BaAg<sub>2</sub>As<sub>2</sub> (I4/mmm, No. 139) was studied in PBE, where its density of states within about 0.2 eV of the Fermi level equals 0.379 states/eV per atom.

Within PBEsol, the (001) facet of Nb<sub>4</sub>CrN<sub>5</sub> (I4/mmm, No. 139) (t<sub>film</sub> = 11.0 Å) (remark: not the ground state; doubtful) is found to have a density of states within about 0.2 eV of the Fermi level of 0.498 states/eV per atom and a largest spin moment on one atom of 2.317 μB.